Simulation summary

SevenNet-0 (machine-learned potential) predicts that As1 Ga6 P5 in R3 has a lowest optical phonon at the zone centre (negative if imaginary) of 80.30 cm⁻¹.

GGA-PBEsol predicts that C5 Ge1 Si4 in P3m1 (on the lattice of SnSi4C5) has a lowest optical phonon at the zone centre (negative if imaginary) of 129.2 cm⁻¹.

PBE+D3(BJ) predicts that Si1 Te1 Zr1 in P4/nmm (-1% uniaxial strain along [110]) has a lowest optical phonon at the zone centre (negative if imaginary) of 87.84 cm⁻¹.

GFN1-xTB (tight binding) predicts that Sn2GeSi5 in Cm has a lowest optical phonon at the zone centre (negative if imaginary) of 31.19 cm⁻¹.

PET-OMAD-S (machine-learned potential) gives S2 Ta1 Y1 in R-3m a lowest optical phonon at the zone centre (negative if imaginary) of -52.20 cm⁻¹.

PET-MAD-S 1.6 (machine-learned potential) predicts that Ge5 Si1 in P3m1 (+2% biaxial strain in the (0001) plane) has a lowest optical phonon at the zone centre (negative if imaginary) of 57.45 cm⁻¹.

GGA-PBE gives Ga3Al4As7 in R3m (R3m order with 29% unlike pairs) a lowest optical phonon at the zone centre (negative if imaginary) of 35.52 cm⁻¹.

SevenNet-0 (machine-learned potential) gives Ga1 Gd1 O3 in R3c a lowest optical phonon at the zone centre (negative if imaginary) of 103.7 cm⁻¹.

GGA-PBEsol gives ScInN2 in R-3m (+2% biaxial strain in the (10-10) plane, other dimensions held) a lowest optical phonon at the zone centre (negative if imaginary) of 115.0 cm⁻¹.

LDA predicts that Ga1 N3 Sc2 in Immm (+3.6% uniaxial strain along [100]) has a lowest optical phonon at the zone centre (negative if imaginary) of 116.7 cm⁻¹.

GGA-PBE predicts that Hf1 O4 Ti1 in P-4m2 has a lowest optical phonon at the zone centre (negative if imaginary) of -133.6 cm⁻¹.

GGA-PBEsol predicts that Hf1 Nb1 Si2 in Immm has a lowest optical phonon at the zone centre (negative if imaginary) of 64.81 cm⁻¹.

PBE+D3(BJ) predicts that Al4 S1 Se1 Te2 in P3m1 (at 8 GPa) has a lowest optical phonon at the zone centre (negative if imaginary) of 36.58 cm⁻¹.

PET-OMat-S (machine-learned potential) predicts that S4 Se1 Sn5 in I4/mmm has a lowest optical phonon at the zone centre (negative if imaginary) of -57.09 cm⁻¹.

r²SCAN gives AlB2-type TiB2 in P6/mmm (+3.38% shear strain between [0001] and [1-100]) a lowest optical phonon at the zone centre (negative if imaginary) of 486.4 cm⁻¹.

PET-OMAD-S (machine-learned potential) predicts that Cd1 P2 Sn1 in R3m has a lowest optical phonon at the zone centre (negative if imaginary) of 48.92 cm⁻¹.